DFT results

LiCo$_{2}$Ge (lithium cobalt germanide) [Fm$\bar{3}$m], (110) slab, terminated by LiCo$_{2}$Ge over LiCo$_{2}$Ge by r²SCAN → tensile surface stress averaged over directions 0.3 N/m
ordered Mg$_{1.5}$Zn$_{0.5}$In [P4/mmm], (100) slab, terminated by a half layer of ZnIn$_{2}$ over 3 Mg by r²SCAN → tensile surface stress averaged over directions 0.8 N/m
La$_{3}$ZnN (lanthanum zinc nitride) [R$\bar{3}$c], (10$\bar{1}$1) slab, terminated by N over La by r²SCAN+rVV10 → work function 2.93 eV
Ba2CdB6O12 [R-3], (01-15) surface, ending in O over O and O, from the bulk band edges by HSE06 → electron affinity 1.19 eV
chalcopyrite lithium aluminum telluride, Al antisite on the Te site by r²SCAN+rVV10 with HSE06 band edges (remark: further charges may be stable) → transition level above valence band (+3/+1) 0.43 eV, transition level below conduction band (+3/+1) 2.65 eV, transition level above valence band (+1/0) 1.36 eV, transition level below conduction band (+1/0) 1.72 eV, transition level above valence band (0/-1) 2.01 eV, transition level below conduction band (0/-1) 1.07 eV
Rb3CrF7 [P4/mbm], (110) surface, ending in half a plane of Rb2F2 over Rb by r²SCAN+U → outer atoms move out from slab middle (Rb) -0.42 Å, outer atoms move out from slab middle (F) -0.35 Å
corundum (alumina), complex formed by a C-on-Al substitution and a N-on-O substitution by HSE06 (remark: C_Al–N_O(-4) has rearranged away from the named sites; C_Al–N_O(-4) may not be converged; the host may rearrange around C_Al–N_O(-4)) → net spin moment (charge -4) 0 μB
scheelite-type LiBiF$_{4}$, (112) slab, terminated by F over 2 F, from the bulk band edges by r²SCAN → electron affinity 2.45 eV
Mn$_{2}$(PO$_{4}$)Cl [Pna2$_{1}$], neutral vacancy on the O sublattice, Wyckoff position 4a at (0.23, 0.04, 0.35), O-rich limit by r²SCAN+U → change of net moment 0.0 μB
Zr(PO$_{4}$)F [C2/c], interstitial Zr by r²SCAN with HSE06 band edges (remark: further charges may be stable) → emission width at 300 K (hole capture at charge +3) 0.79 eV
aluminum nitride [F$\bar{4}$3m], N antisite on the Al site by DD-RSH-CAM → transition level above valence band (-1/-2) 5.30 eV, transition level below conduction band (-1/-2) 0.27 eV
KSi$_{2}$P$_{3}$ [C2/c], interstitial K by HSE06 → transition level above valence band (+1/0) 1.64 eV, transition level below conduction band (+1/0) 0.04 eV